amorphous SiO2 with 4.1 OH per nm², etch step (*O)2SiF2 + HF(g) + H2O(g) → (*O)SiF3 + *OH + H2O(g) (HF breaking the Si-O back bond, with H2O as the proton's relay; once the site has reacted with 1 HF), at a site where one Si atom starts bonded to F at 1.57, F at 1.57, O at 1.61, O at 1.61 Å, 1.45 nm² cell by r2SCAN+rVV10 (remark: one patch of a glass that a learned potential made; one site of one small amorphous model; the surface is metastable, as it has a lower form) → ZPE(TS) − ZPE(adsorbed state) -0.04 eV, zero-point energy correction to the transition-state energy, relative to the separated reactants 0.15 eV, ZPE correction to the coadsorption energy of the two reactant molecules before reaction 0.19 eV, ZPVE correction to ΔE$_{rxn}$ (separated products relative to separated reactants) 0.10 eV
amorphous InGaZnO$_{4}$ with a low mass density of 4.75 g cm⁻³, O atom (bonded to 1 In and 2 Zn; 2.90 Å from the defect) at an O vacancy holding two H (charge 0; as two H on metals; the missing O was bonded to 1 In, 1 Ga and 1 Zn; nearest metals Ga at 2.0 Å, Zn at 2.2 Å, In at 2.2 Å, Ga at 3.0 Å and Zn at 3.7 Å) by LAK on r2SCAN geometries (remark: such values missed their lab check; a learned potential made the glass) → ¹⁷O C_Q 4.89 MHz
Ru(0001), with a quarter layer of O in hcp hollows (2×2), C atom (bonded to 3 H and C; one of 2 alike) of intact adsorbed AlMe2(OiPr), coverage 0.99 per nm² by r2SCAN ΔSCF on r2SCAN+rVV10 geometries (remark: its lab check passed, but had no case like this) → C 1s core-level binding energy (CLBE, Fermi-level reference, aligned to one measured peak) 284.12 eV
HfO$_{2}$ (monoclinic, P21/c), +2% biaxial strain relative to the polar phase's (011) plane, lowest-energy orientation for this phase by HSE06 on r2SCAN+rVV10 geometries (remark: not checked against measurements) → highest occupied electronic level measured from that of the polar Pca2_1 film, with energies lined up at the anions -0.12 eV, conduction-band offset relative to the polar Pca21 film (anion-aligned) -0.36 eV
clean Mo(110), reaction MoCl5 → MoCl4* + Cl* at a full inhibitor layer of acetic acid (bound by AcOH → C2H3O* + O* + ½ H2; 3.9 per nm²), less one molecule per cell,, cell footprint 1.54 nm² by r2SCAN+rVV10 (remark: not checked against measurements; the inhibitors move aside, over an unknown barrier) → energy of the adsorbed products relative to the separated reactants -4.58 eV
bare Si(100), with buckled dimers (p(2×2)), Si atom (bonded to 2 F, and to 2 Si of the surface) of intact adsorbed SiF2, coverage 0.85 per nm² by r2SCAN ΔSCF on r2SCAN+rVV10 geometries (remark: its lab check passed, but had no case like this) → silicon 2p3/2 ionisation energy referred to the adsorbate-free surface's vacuum level after calibration against a single measured line 106.56 eV, Si 2p3/2 BE shift from the substrate signal 2.31 eV, initial-state contribution to the Si 2p3/2 core-level shift relative to the substrate peak 1.56 eV, final-state term of ΔE$_{B}$(Si 2p3/2) relative to the substrate peak 0.75 eV